Task: estimate the optB88-vdW//rev-vdW-DF2 result for the dissociation of adsorbed MoO(CH₂CHCH₂) into adsorbed Mo(CH₂CHCH₂) and O on Mo(110) (remark: this method puts whole depositions too far uphill).
Answer: ΔrE for separately adsorbed species 0.12 eV

Q: What does HSE06-D3(BJ)//r²SCAN+rVV10 give for the reaction [C4H7O2]* + MoCl5 → Cl* + [C4H7O2]MoCl4* at a full inhibitor layer of butanoic acid (bound by nPrCOOH + OH* → C4H7O2* + H2O; 4.5 per nm²), less one molecule per cell, on a-Al₂O₃ with a surface OH coverage of 7.2 per nm² (in-plane cell area 1.11 nm²) (remark: not checked against measurements; one patch of a glass that a learned potential made; the reference layer relaxed to a lower form; the slab has a lower form)?
A: The reaction energy to the adsorbed products, relative to the separated reactants is 0.04 eV.

Task: estimate the r²SCAN+rVV10//rev-vdW-DF2 result for the reaction H2* → 2 H* on Si-terminated C54-TiSi2(111) (remark: not checked against measurements).
Answer: ΔrE for separately adsorbed species -0.58 eV

Q: What does r²SCAN+rVV10//rev-vdW-DF2 give for the reaction Ti(N(CH3)2)3(Cp)* → Ti(N(CH3)2)2(Cp)* + N(CH3)2* on N/Ti-terminated TiN(100) (remark: this method puts whole depositions too far uphill)?
A: The ΔrE for separately adsorbed species is -1.88 eV.

Q: What does optB88-vdW//r²SCAN+rVV10 give for the reaction O-H* + PH2(tBu) → O-PH(tBu)* + H2 (PH2(tBu) = (tert-butyl)phosphine) on a-HfO₂ with a surface OH coverage of 6.7 per nm² (in-plane cell area 1.19 nm²) (remark: not checked against measurements; one patch of a glass that a learned potential made; other bonds change too)?
A: The reaction energy including product desorption, relative to the separated reactants is 0.22 eV.

Task: estimate the RPBE//rev-vdW-DF2 result for splitting of CH₃CH(CH₃)NC(CH₃)NC(CH₃)₂O* into co-products CH₃CH(CH₃)NC(CH₃)N* and CH₃C(CH₃)O* on the (111) face of copper (remark: not checked against measurements).
Answer: ΔrE for separately adsorbed species -0.33 eV

Q: What does optB88-vdW//rev-vdW-DF2 give for the surface reaction NH₃_ads → NH₂_ads + H_ads on Ir(111) with 7.8 × 10¹⁴ cm⁻² of preadsorbed NH (slab cell with a surface area of 1.03 nm²) (remark: not checked against measurements)?
A: The ΔrE for separately adsorbed species is 0.33 eV.

Q: What does optB88-vdW//rev-vdW-DF2 give for the reaction Ru(cymene)* + O* → Ru(cyclo[C(C(CH3)2)CHCHC(CH3)CHCH])* + OH* on Ru(0001) (cymene: p-cymene) (remark: this method puts whole depositions too far uphill)?
A: The ΔrE for separately adsorbed species is 0.52 eV.